## aqueous Si-O hydrolysis of low-k OSG (cluster model Si(CH₃)(OH)₂-OSiH₃), extra explicit H2O: 2, medium: pure water, mechanism: associative
ωB97M-V/SMD//B3LYP-D4 results
remark: this method missed its lab check; the change with temperature is unreliable
largest free energy barrier at 80 °C measured from the reactants or any preceding minimum: 127.9 kJ/mol
decadic logarithm of the Eyring–Polanyi rate per bond in s⁻¹ at 80 °C in neat water: -6.0
largest free energy barrier at 160 °C measured from the reactants or any preceding minimum: 144.4 kJ/mol
decadic logarithm of the Eyring–Polanyi rate per bond in s⁻¹ at 160 °C in neat water: -4.5

## amorphous oxide with a metal composition of In:Ga:Zn = 3:1:2, In atom (bonded to 6 O; 3.79 Å from the defect) at interstitial H (charge -1; as H on metal; nearest metals Zn at 1.7 Å, In at 1.8 Å, In at 2.8 Å, In at 2.8 Å and Ga at 3.4 Å)
LAK on r²SCAN geometries results
remark: such values missed their lab check, which had only other elements; a learned potential made the glass; usually not the lowest form at this charge
¹¹⁵In C_Q: 209 MHz

## fluorinated (111) surface of cubic bixbyite Y₂O₃ with 3.1 bridging F atoms per nm², surface Y atom (bonded to 5 O, and to F of the adsorbate; 1.5 Å below the adsorbate-free surface's top heavy atom) beside reacted hexafluoroacetylacetone (enol) (split into C5HF6O2 (on Y) and H (on O)), adsorbed at an areal density of 0.52/nm²
r²SCAN on r²SCAN+rVV10 geometries results
remark: other products may be lower
Bader charge on Y in the ground state: 2.21 e
Y Bader charge (core-hole state, incl. hole charge): 2.52 e

## zinc blende indium monophosphide, As_In, M_tot = 0 μ_B at q = +2, M_tot = 1 μ_B at q = +1
DFT-HSE06 results
(1+/2+) double donor level above the valence band: 0.63 eV
(1+/2+) double donor level below the conduction band: 0.72 eV

## SiCl₄ adsorbed on Si-terminated PtSi(011) (axes b < a < c) precovered with 5.7 Cl per nm², A = 1.58 nm²
optB88-vdW//rev-vdW-DF2 results
remark: the same calculation in rev-vdW-DF2 missed its lab check on clean surfaces; the surface itself rearranges
surface binding energy of the adsorbate, Eb (negative if bound): -0.40 eV
ΔE_ads relative to the clean surface (positive = weaker adsorption): 0.11 eV

## substitutional N on the O site in amorphous In-Ga-O (In:Ga = 1:5), O site, first coordination shell in the undefected structure: 3 Ga at 1.84, 1.85, 2.14 Å
HSE06 (relaxed in HSE06) results
remark: a learned potential made the glass; not checked against measurements, and a related check on crystals missed; one site in one model
correlation energy U: 0.38 eV

## P diffusion toward the bulk at the Pt(111) surface, P coverage 2.1 × 10¹⁴ cm⁻², on-surface → subsurface (to 2.15 Å depth), lowest-energy site for each
BEEF-vdW + harmonic transition-state theory on rescaled rev-vdW-DF2 geometries and vibrations results
remark: not checked against measurements; the highest saddle may be that of a move along the surface
rate constant at 200 °C expressed as log₁₀(k/s⁻¹): -1.7
rate constant at 300 °C expressed as log₁₀(k/s⁻¹): 0.8
rate constant at 400 °C expressed as log₁₀(k/s⁻¹): 2.6

## reaction Ir(EtCp)(cod)(g) + 26/5 N2H4(g) → Ir(s) + 52/5 HCN(g) + 13/2 H2(g) + 23/5 CH4(g), cod: 1,5-cyclooctadiene
CCSD(T) with measured sublimation enthalpies results
ΔrH(298 K): 3.90 eV

## near-interface O interstitial in HfO₂/Si(001), 0.7 Å into the Si from interface 1, the upper (001) face of Si against HfO2, bonded to 2 Si at charge 0, bonded to 1 Hf + 2 Si at charge -2
DFT-r2SCAN results
remark: one site in one model; shallow levels aren't counted
defect charge stable across the Si bandgap: 0.00 e

## adsorbate-free Rh(111), C atom (in CH3; bonded to 3 H, and to 2 Rh of the surface; one of 2 alike) of reacted SiMe3(NHSiMe3) (split into C4H13NSi2 (on Rh) and 2 × CH3 (on Rh)), adsorbed at an areal density of 1.01/nm²
PBEsol ΔSCF on r²SCAN+rVV10 geometries results
remark: not checked against measurements; other products may be lower
core-level C 1s binding-energy shift (relative to C bonded to 3 H and Si in gaseous SiMe3(NHSiMe3), after adding the adsorbate-free surface's work function): -0.28 eV

## ordered Hf₀.₅Zr₀.₅O₂ (space group Pc), Al_Zr–Hᵢ, total magnetic moment 1 μB for q = -1 and 0 μB for q = -2, metastable configuration at q = -2
HISS results
remark: one charge is never the lowest (negative U); such values missed their lab check
vertical absorption energy for exciting an electron from the defect at charge -2 to the conduction band: 1.23 eV

## rupture of the Si–O bond of SiF₃-OSi(OH)₃ (a molecular model of SiO₂) on attack by acetic acid in water, associative pathway, 3 additional explicit waters, etchant concentration 1 mol/L
ωB97M-V/SMD//B3LYP-D4 results
remark: this method missed its lab check
relative free energy of the product complex (PC) at 25 °C, with the sum of the isolated reactants set to zero: 30.3 kJ/mol

## alpha-aluminum(III) oxide, Ptᵢ, M_tot = 0 μ_B at q = +2, M_tot = 1 μ_B at q = +1
DFT-r2SCAN results
remark: this method missed its lab check
(1+/2+) double donor level above the valence band: 2.96 eV
(1+/2+) double donor level below the conduction band: 4.19 eV

## clean m-HfO₂(1̄11), reaction H2S → SH* + H* (dissociative adsorption), simulation cell of area 1.31 nm²
HSE06-D3(BJ)//r²SCAN+rVV10 results
remark: not checked against measurements
pre-reaction adsorption energy (negative = energetically favorable): -0.95 eV
relative energy of the product (non-interacting reactants taken as zero): -1.45 eV
ΔE from isolated reactants to the product in its lowest-energy configuration found: -1.95 eV

## diamond cubic elemental silicon, Bi_Si–Clᵢ, energetically preferred configuration in each charge state
DFT-HSE06 results
remark: it may have changed its form
strain-induced change in formation energy of the defect in charge state 0, most favourable orientation, (001) biaxial strain of +2%: -553 meV
E_form(ε = +1%) − E_form(ε = 0), uniaxial σ ∥ [110], q = 0, lowest-energy orientation: -188 meV

## AlN(10-10), with one F on each top Al and one H on each top N, Si atom (in ClH2Si; bonded to 2 H and Cl, and to F of the surface) of reacted SiH2Cl2 (split into ClFH2Si (with F from the slab, with no bond to the surface) and Cl (on Al)), adsorbed at an areal density of 1.08/nm²
HSE06 ΔSCF on r²SCAN+rVV10 geometries results
remark: not checked against measurements; other products may be lower
Si 2p3/2 core-level shift (CLS) referenced to Si with 2 H and 2 Cl neighbors in the free SiH₂Cl₂ molecule: 0.20 eV

## dangling bond on a silicon atom with two Si and one O nearest neighbors, in the vicinity of the SiO₂/Si(001) interface, 1.2 Å into the Si from interface 1, total charge 0, reaction: Si-H + HCl → Si-Cl + H2
r²SCAN+rVV10 results
remark: one path at one site in one model; not checked against measurements
Ea,rev: 2.24 eV

## 3C-SiC (space group F-43m), N on C's site next to a vacancy of C, 3C polytype, charge 0, Cs symmetry
RPBE at r²SCAN's lattice results
⟨d(N–Si)⟩ over 3 Si neighbors of the defect N: 1.811 Å

## bare Cu(111), surface Cu atom (bonded to H and 9 Cu, and to Si of the adsorbate; level with the adsorbate-free surface's top heavy atom; one of 2 alike) beside intact adsorbed SiH3(NMe2), coverage 1.14 per nm²
r²SCAN+rVV10 results
d(Cu–H): 1.63 Å
shortest Cu–Cu bond: 2.50 Å
largest bond length d(Cu–Cu): 2.62 Å
copper–silicon bond distance to the adsorbate: 2.32 Å

## H loss from SiH₃N(CH₃)₂* to give SiH₂N(CH₃)₂* and H* on the Si-terminated (112) facet of tetragonal-phase WSi₂ already carrying 14.5 F adatoms per nm², A = 1.24 nm²
harmonic transition-state theory on rev-vdW-DF2 results
remark: this method missed its lab check on clean surfaces' barriers; the surface itself rearranges; the layer rearranges into a higher form than its reference, and a lower one may exist; the layer has a lower arrangement that the search missed; may include a further rebuilding of the surface; may be too fast, as any rise to the separated fragments isn't counted
log₁₀ of the forward rate constant kf (s⁻¹) at 200 °C: 3.1
log₁₀ of the forward rate constant kf (s⁻¹) at 300 °C: 4.8
log₁₀ of the forward rate constant kf (s⁻¹) at 400 °C: 6.0

## zirconium disilicide (space group Cmcm), Au_Si, lowest-energy inequivalent site
RPBE on r²SCAN geometries results
remark: not checked against measurements
Au impurity formation energy, referenced to bulk Au and bulk Si: -0.11 eV

## amorphous oxide with a metal composition of In:Ga:Zn = 1:4:1, Ga atom (with a share of the trapped electrons; neighbours O at 1.92, 1.93, 2.11 and 2.11 Å; nearest metal Ga at 2.48 Å; 2.54 Å from the defect) at an O vacancy holding one H (charge -1; as H on metal; the missing O was bonded to 1 In and 3 Ga; nearest metals Ga at 1.8 Å, Ga at 2.0 Å, In at 2.5 Å, Ga at 2.5 Å and Ga at 3.1 Å)
DFT-r2SCAN results
remark: a learned potential made the glass; metals trap two of the electrons, and in HSE06 such forms are almost never as stable as charge +1
additional s electron count in the atom's sphere compared with its defect-free value: 0.07

## wurtzite ZnO with Hf on 2.08% of the cation sites and compensating vacancies on 2.08% of the cation sites, stress-free, one quasi-random Zn46HfO48 cell, uniform polarization reversal through the layered hexagonal structure
HSE06 on r²SCAN+rVV10 geometries results
calculated E_gap (at the transition state): 2.84 eV

## Pca2_1 Hf₀.₅Zr₀.₅O₂(001) ferroelectric capacitor with TaC(110) top and bottom electrodes in short circuit, 8 cation layers, ordered alloy, rock-salt TaC strained to match the film, abrupt interfaces, single domain, polarization referenced to cubic fluorite
r²SCAN+rVV10 results
remark: this method missed its lab check; includes any change in the interface's bonding
change in electron barrier height on polarisation reversal (pointing away from the electrode minus towards it): 1.21 eV
λ_eff of the electrode/film interface: 0.137 Å

## tetragonal lead(II) titanate, Se_O, at the 1b Wyckoff position with 1 Ti nearest neighbours, average distance 1.76 Å
DFT-HSE06 results
remark: an unsure finite-size correction; the host's gap is unsure
(1+/6+) transition level above the valence band: 0.61 eV
(1+/6+) transition level below the conduction band: 2.51 eV

## Ge on Si's site near the interface of pseudomorphic Si0.5Ge0.5 on Si(001), 7.5 Å into the Si from interface 1, at a site bonded to 4 Si, Fermi level at the VBM of Si0.5Ge0.5, against Ge and Si
HISS results
remark: one site in one model; not checked against measurements
defect formation energy in charge state 0: 0.01 eV

## Ga-Zn-O in the amorphous phase (Ga:Zn at. ratio 2:1), O atom (bonded to 1 Ga and 2 Zn; 3.52 Å from the defect) at an O vacancy with one H 2.2 Å away (charge -1; as H on metal; the missing O was bonded to 2 Ga and 1 Zn; the metals nearest to the vacant site are Ga at 1.2 Å, Zn at 1.9 Å, Ga at 2.4 Å, Ga at 2.7 Å and Zn at 3.1 Å)
DFT-r2SCAN results
remark: not checked against measurements; a learned potential made the glass; metals trap two of the electrons; without the cell's charged background, about 0.2 eV higher per unit of positive charge; with the core hole its sign may differ
O 1s binding energy shift in the initial-state approximation, relative to the O mean in the pristine film: -0.01 eV
change in the atom's initial-state O 1s binding energy on introducing the defect: -0.04 eV

## the aqueous cleavage of the Si-O bond of SiF3-OZr(OH)3 (a cluster model of a silicate of Zr) by HF, 3 further explicit waters, etchant at 1 mol/L, associative path
ωB97M-V/SMD//B3LYP-D4 results
remark: this method missed its lab check; the metal has fewer neighbors than in many solids, so may react far more easily than its film; the metal may hold too few waters; forms with a further bridge, which can be much lower, were left out
largest free energy barrier at 25 °C measured from the reactants or any preceding minimum: 44.6 kJ/mol
per-bond log10 TST rate (rate in s⁻¹) for 1 M etchant at T = 25 °C: 5.0

## hafnium diboride (space group P6/mmm), Cl trapped at a vacancy of Hf, Cl neighbouring 4 B and 2 Hf, vacancy creation included, Cl from HCl precursor giving off H₂, Hf removed to its elemental phase
r²SCAN+rVV10 on rescaled r²SCAN geometries results
remark: not checked against measurements
energy of solution ΔE_sol (ZPE not included): 10.31 eV
solution energy including r2SCAN zero-point energy: 10.31 eV

## RuTi (space group Pm3̄m), Re diffusing by the vacancy mechanism, Ru sublattice, paired with V_Ru, rich limits at the elemental references or the onset of spontaneous vacancy formation, other compounds not considered
optB86b-vdW on r²SCAN geometries results
remark: the same calculation in r2SCAN missed its lab check; diffusion in real samples may be far faster
Q with thermal equilibrium vacancies (Ru-rich limit): 7.06 eV
Q with thermal equilibrium vacancies (Ti-rich limit): 5.53 eV

## In_P near the interface of pseudomorphic In₀.₅Ga₀.₅As on InP(001), 5.2 Å from the interface 1 plane, in InP, coordinated to 4 In
DFT-HSE06 results
remark: one site in one model
net spin magnetic moment in charge state +1: 3 Bohr magnetons
closest-neighbor bond length of the In atom, to another In, charge state +1: 2.845 Å
partial charge of the indium atom from intrinsic atomic orbitals, charge state +1: -0.04 e
largest local magnetic moment by Hirshfeld analysis, on In, charge state +1: 0.84 Bohr magnetons

## adsorbed antimony cluster of 3 atoms on clean RuAl(110), best structure from the search, no reaction with the substrate
r²SCAN+rVV10 results
remark: this method missed its lab check; the program warned about an electronic state; the slab's magnetism may be an artefact
island binding energy per atom with respect to well-separated adatoms (> 0 if bound): 0.00 eV
energy cost of splitting off one atom as an isolated adatom: -0.03 eV
average energy per atom needed to remove all atoms of the cluster from the surface to vacuum as free atoms: 4.35 eV